First-principles data

formula & symmetry & case & functional & remark & result & observed \\
\hline
interstitial-type O defect near the boundary of non-crystalline HfO₂ on non-crystalline In₃GaZn₂O₈ & - & site 1.4 Å deep on the a-HfO₂ side of interface 2, coordination 2 Hf + 1 O for q = 0, 2 Hf + 1 Zn for q = -2 & HISS & one site in one model; the defect moves or rebonds away from this site; not converged with the cell's size; the same calculation in HSE06 missed its lab check & (0/-2) charge transition level above the a-In₃GaZn₂O₈ VBM 2.42 eV & - \\
an O vacancy with added NH near the interface of Al2O3 on cation-terminated In0.5Ga0.5As(001) & - & 0.1 Å into the In0.5Ga0.5As from interface 1, the upper cation-terminated (001) face of In0.5Ga0.5As against Al2O3 & HISS & one site in one model; shallow levels aren't counted; includes a wider rearrangement of the stack & charge state stable throughout the band gap of In₀.₅Ga₀.₅As 0.00 e & - \\
amorphous In-Ga mixed oxide with a molar In-to-Ga ratio of 2:1 & - & Ga atom (bonded to 6 O; 3.41 Å from the defect) at an O vacancy holding one H (charge -1; as H on metal; the missing O was bonded to 2 In and 1 Ga; nearest metals Ga at 1.5 Å, In at 2.0 Å, In at 2.6 Å, In at 3.2 Å and Ga at 3.2 Å) & r²SCAN & such values missed their lab check; a learned potential made the glass; it may ionize in a larger cell; metals trap two of the electrons, and in HSE06 such forms are almost never as stable as charge +1; the sign means little, as η is near 1 & ⁷¹Ga quadrupolar coupling constant C_Q 12.9 MHz; η_Q 0.92 & - \\
titanium disilicide (TiSi₂) & Fddd, no. 70 & C54-type, lattice parameters ordered b < a < c, equal triaxial tension & RPBE & past the first instability in r2SCAN & hydrostatic tensile stress at a mean linear strain of 14% 19.8 GPa; hydrostatic tensile stress at a mean linear strain of 16% 19.5 GPa; hydrostatic tensile stress at a mean linear strain of 18% 18.8 GPa & - \\
Ni solute atom in the Σ9 (114)/[11̄0] symmetric tilt GB of face-centred cubic Rh & - & substitutional solute on the Rh sublattice at the boundary plane, 1.23 nm²/solute & r²SCAN & this method missed its lab check & impurity segregation energy with respect to the substitutional position in bulk Rh (negative = attractive) -0.11 eV & - \\
Si(100)-(2×1) with one NH₂ and one H coadsorbed on each dimer in a non-alternating arrangement along the row & - & surface N atom (bonded to 2 H and Si, and to Al of the adsorbate; donating an H bond to N; 0.1 Å below the adsorbate-free surface's top heavy atom) beside intact adsorbed AlMe3, adsorbed at a surface density of 0.85 × 10¹⁴ per cm² & HSE06 ΔSCF on r²SCAN+rVV10 geometries & its lab check passed, but had no case like this & E_B(N 1s) (adsorbate-free surface E_vac = 0, calibrated to one experimental line) 403.23 eV & - \\
a free-standing (001) film of 6 cation layers cut from polar orthorhombic (Pca21) Hf0.5Zr0.5O2 & - & polar axis c, Hf and Zr in alternate planes, 1×2 cell, with 2 × (OH⁻ added on the positive face and H⁺ added on the negative face), doped with 2 In for Hf and 1 O vacancy per 53 Å² cell, dopants in the middle layers & one-shot HSE06 on r²SCAN+rVV10 orbitals and geometries & not checked against measurements; includes a rearrangement of a face & dopant solution energy per In atom, bixbyite In₂O₃ consumed and monoclinic HfO₂ released 0.158 eV per In & - \\
platinum dialuminide (PtAl₂) & Fm3̄m, no. 225 & Cr diffusion via vacancies, substituting for Al, as a complex with a vacant Al site & r²SCAN & this method missed its lab check & extrinsic diffusion activation energy (fixed vacancy concentration) 1.03 eV & - \\
reaction (CH3)2NNH2* → N(CH3)2* + NH2* on Mo(110) precovered with 1.1 PhMe per nm² & - & supercell area of 1.75 nm² & r²SCAN+rVV10//rev-vdW-DF2 & the same calculation in rev-vdW-DF2 missed its lab check on clean surfaces' barriers; the clean surface's cell may differ in width & difference in gas-referenced transition-state energy between the covered and clean surfaces (covered − clean) 0.24 eV & - \\
reaction 4 Ti(CH3)Cl3(g) + 3/2 N2H4(g) → TiN(s) + 3 TiCl4(g) + 4 CH3(g) + 2 NH3(g) & - & - & rev-vdW-DF2 & this method missed its lab check, putting depositions too far uphill & reaction energy (electronic) 1.34 eV; reaction Gibbs energy at 200 °C with all gaseous species at partial pressures of 1 bar -1.06 eV; reaction Gibbs energy at 300 °C with all gaseous species at partial pressures of 1 bar -1.47 eV; reaction Gibbs energy at 400 °C with all gaseous species at partial pressures of 1 bar -1.89 eV & - \\
CoH(PF3)3 adsorbed on Co/Si-terminated CoSi2(110) & - & - & RPBE//rev-vdW-DF2 & the same calculation in rev-vdW-DF2 missed its lab check & formation energy taking Co(s), HF(g), PH₃(g) and H₂(g) as the reference states -4.73 eV & - \\
germanium (001) (clean, 2x1 reconstruction) & - & band of the Ge-Si stretch of SiH bonded to two Cl and Ge (one mode per cell) at the reacting site after the step SiH2Cl2(g) → SiHCl2* + H* (at the two atoms of one dimer (bare Ge and bare Ge)), 2.6 nm² surface cell & rev-vdW-DF2 & not checked against measurements; the product may have lower forms & surface-normal component of the infrared intensity per cell 0.4 km/mol & - \\
reaction Ir(MeCp)(cod)* → Ir(cyclo[CCH2CH2CHCHCH2CH2CH])(MeCp)* + H* on Ir(111) precovered with 3.7 N per nm² & - & 1.61 nm² cell, cod: 1,5-cyclooctadiene & harmonic transition-state theory on RPBE//rev-vdW-DF2 & the reactant is unbound in this method, so this means little & log10 of the forward rate constant in s⁻¹ at 200 °C 1.9; log10 of the forward rate constant in s⁻¹ at 300 °C 3.8; log10 of the forward rate constant in s⁻¹ at 400 °C 5.2 & - \\
zinc-blende ZnS & - & Cr replacing Zn, lowest formation energy configuration for each q & DD-r²SCAN & not checked against measurements & (+1/0) thermodynamic transition level above the valence band edge 1.07 eV; pressure coefficient of ε(+1/0) − E_V 2 meV/GPa; rate of change with pressure of E_C − E_T for the (+1/0) level 59 meV/GPa & ZnS (phase not stated): defect level above the valence band = 1 eV (for Cr, single donor (0/+)) \\
clean Co(0001) single-crystal surface & - & ordered monolayer of the phosphonic acid C12H11O3P (R-PO(OH)2 → RPO3H* + ½ H2, R = biphenyl-4-yl), molecular coverage 4.76 nm⁻², 2 per periodic cell & r²SCAN+rVV10 on rev-vdW-DF2 geometries & not checked against measurements; uncertain by about 0.2 μB & change in the ferromagnetic slab's spin magnetic moment on monolayer formation 0.1 μB per molecule & - \\
O-vacancy–2F complex near the interface of a SiO₂ overlayer on GaN(11̄00) & - & 0.7 angstroms inside the SiO₂ (amorphous) from interface 1 & TASK & one site in one model; the same calculation in HSE06 missed its lab check & defect transition level (+1/0) above E_V of GaN 0.50 eV & - \\
elemental ruthenium (Ru) & Fm3̄m, no. 225 & substitutional S solute on the Ru site at a coherent (111) twin boundary & RPBE on r²SCAN geometries & not checked against measurements; the reference site may not be converged; a lower structure may be missing & segregation energy at the site closest to the fault plane (negative = bound) 0.237 eV; segregation energy at the lowest-energy site near the fault (negative = bound) -0.073 eV & - \\
bare α-Al₂O₃(11̄02) slab & - & ordered monolayer of the sulfonic acid C12H26O3S (R-SO3H → RSO3* + H*, R = dodecyl, H* on a surface anion) & rev-vdW-DF2 & not checked against measurements; a small difference, which magnifies errors & reaction energy ΔE_r per molecule inserted into the monolayer (from 2.74 to 4.11 molecules/nm², negative if downhill) -4.4 eV & - \\
the aqueous cleavage of the Si-O bond of SiH3-OH by water (helped by H3PO4) & - & 3 further explicit waters, etchant at 1 mol/L, associative path & ωB97M-V/SMD//B3LYP-D4 & this method missed its lab check & ΔG‡ at 25 °C (maximum rise in G from the reactants or any prior minimum) 57.1 kJ mol⁻¹; common logarithm of the transition-state theory (TST) rate per bond per second in 1 molar etchant at 25 °C 2.8; Eyring log(k_2/M⁻¹ s⁻¹) per bond at 25 °C and infinite dilution 2.8 & - \\
the reaction Al(CH3)2Cl* → Al(CH3)Cl* + CH3* on Al/Ni-terminated NiAl(110) precovered with 7.5 CH3 per nm² & - & 0.94 nm² cell & RPBE//rev-vdW-DF2 & the layer has a lower arrangement that the search missed; the barrier may be far too high, as the path may not begin at the reactant's lowest pose; the saddle has no imaginary mode on a rigid slab; the layer rearranges into a higher form than its reference, and a lower one may exist; it binds differently on the clean surface & difference in gas-referenced transition-state energy between the covered and clean surfaces (covered − clean) 2.40 eV & - \\
rutile (titanium(IV) oxide) & - & defect pair of an interstitial H atom and an interstitial H atom, charge 0, spin 1, about C1 symmetry, nucleus: O with 3 Ti at 1.87 to 2.03 Å, 7.12 Å from the atom with the most spin & HSE06 & the sign means little, as η is near 1 & e²qQ/h for ¹⁷O 1.41 MHz; quadrupolar asymmetry parameter η_Q 0.91 & - \\
amorphous In-Zn mixed oxide with a molar In-to-Zn ratio of 1:5 & - & Zn atom (bonded to 5 O at 1.95 to 2.49 Å), defect-free, melt-quenched sample 6 & HSE06 on r²SCAN geometries & such values missed their lab check; a learned potential made the glass; the sign means little, as η is near 1 & C_Q (e²qQ/h) of ⁶⁷Zn 17.1 MHz & - \\
ordered Hf₀.₅Zr₀.₅O₂ & Pc, no. 7 & defect pair of Ti replacing Hf and La replacing Hf, atomically ordered alloy, global-minimum geometry for each charge state q & HSE06 & the pair may not be bound; the supercell may bias an open shell's anisotropy; its two charges lie on unlike sites or axes; it may have changed its form; not checked against measurements & (-2/-3) charge transition level above the VBM at +2% biaxial strain in the (001) plane 5.199 eV & - \\
zirconium(IV) carbide (ZrC) & Fm3̄m, no. 225 & gold impurity atoms dissolved, rich limits from the elemental reference phases or the onset of spontaneous vacancy formation, neglecting secondary compound phases & r²SCAN & this method missed its lab check; this route is in doubt & activation energy for Zr-vacancy-mediated diffusion at equilibrium under Zr-rich conditions, referenced to the most stable site 13.11 eV; C-rich equilibrium activation enthalpy of diffusion via V_Zr, with its most stable site as the zero of energy 9.68 eV & - \\
SiO₂ (amorphous, 4.1 surface OH per nm²) & - & O atom (in ClOP; bonded to P; accepting 2 H bonds from O) of the adsorbed product of the step O-H* + O-POCl2* → (O)2POCl* + HCl (earlier: POCl3 binds at O-H and loses Cl as HCl), adsorbed at a surface density of 0.69 × 10¹⁴ per cm² & r²SCAN+rVV10 & one small patch, and a learned potential made the glass; the surface is metastable, as it has a lower form; the product may have lower forms & O–P bond length 1.47 Å; minimum H-to-acceptor distance in H-bonds accepted from oxygen donors 1.85 Å; height along the surface normal, measured from the adsorbate-free slab's topmost heavy atom 0.5 Å & - \\
isolated Nb adatom on C40-type NbSi₂(101̄2) with Si termination & - & lowest-energy termination, no surface reconstruction & PBEsol & the same calculation in r2SCAN missed its lab check on pure metals' adatoms; its lowest form is Nb on Si's site plus Si adatom; a lower path may exist; this ideal face wouldn't be stable in equilibrium & activation energy for migration along [010] 1.43 eV; E_f + E_m, diffusion ∥ [010], stoichiometric, 300 °C 2.93 eV; transition-state energy relative to the unreconstructed defect for migration along [010] 1.43 eV; activation energy for migration across [010] 2.45 eV; E_a of diffusion ⊥ [010], formation energy included, stoichiometric crystal at 300 °C 3.95 eV; height of the saddle point above the unreconstructed defect for motion across [010] 2.45 eV & - \\
amorphous Ga-Zn mixed oxide with a molar Ga-to-Zn ratio of 1:5 & - & O atom (bonded to 4 Zn; 3.30 Å from the defect) at an O vacancy holding two H (charge 0; as two H on metals; the missing O was bonded to 4 Zn; nearest metals Zn at 2.0 Å, Zn at 2.1 Å, Zn at 2.4 Å, Zn at 2.8 Å and Zn at 2.9 Å) & r²SCAN & not checked against measurements; a learned potential made the glass; includes a lasting rearrangement of the glass; with the core hole its sign may differ & initial-state O 1s core-level binding energy shift relative to the O average in the defect-free film 0.36 eV; O 1s binding energy shift without final-state effects, relative to the same atom in the absence of the defect 0.28 eV & - \\
interstitial F at the coincidence interface of Al3Sc(111) with Si-terminated 3C-SiC(111) & - & interfacial solute density of one atom per 1.16 nm², 4:13 surface cells in coincidence at 13.9°, SiC side strained by 4.1% and 4.1% & r²SCAN & this method missed its lab check; an idealized interface, with no sites tried inside the SiC; the conductor would break within itself first & change in Griffith work of interfacial separation per solute atom (Rice-Wang, negative if embrittling), solute on the Al₃Sc fracture surface -1.47 eV; solute-induced change in the work of separation per unit area, with the solute left on the Al₃Sc fracture surface -0.20 J m-2 & - \\
tetragonal strontium titanium trioxide & - & Mn replacing Ti, charge -1, spin 2, about C1 symmetry, nucleus: Ti with 6 O at 1.83 to 2.04 Å, 3.91 Å from the atom with the most spin & HSE06 & not checked against measurements; some of the distortion may be the host's own & quadrupole coupling constant eQV_zz/h for titanium-47 -27.2 MHz; quadrupolar asymmetry parameter η_Q 0.06 & - \\
the reaction Hf(N(CH3)2)3(NH3)* → Hf(N(CH3)2)2(NH3)* + N(CH3)2* on Hf/N-terminated HfN(100) & - & - & rev-vdW-DF2 & this method puts whole depositions too far uphill & Δ_rE for separately adsorbed species -0.36 eV & - \\
PtCl₂(CO)₂ + HBr → PtHBrCl₂(CO)₂ (gas phase, oxidative addition) & - & - & ωB97X-D3(BJ) & - & Hirshfeld charge at the Pt center of the product 0.43 e & - \\
beta-gallium sesquioxide & C2/m, no. 12 & Tc replacing Ga, charge +3, spin 1/2, on the Ga site with 4 O at a mean 1.84 Å, about Cs symmetry, nucleus: O with 1 Tc at 1.73 Å and 2 Ga at 2.19 to 2.20 Å, 1.73 Å from the atom with the most spin & HSE06 & - & ¹⁷O HFC principal value A_ii (lowest in magnitude) 8.43 MHz; ¹⁷O principal hyperfine coupling constant (middle by magnitude) 8.80 MHz; ¹⁷O principal hyperfine coupling constant (largest in magnitude) -40.1 MHz; core correction A_1c to the ¹⁷O Fermi-contact hyperfine coupling 9.90 MHz & - \\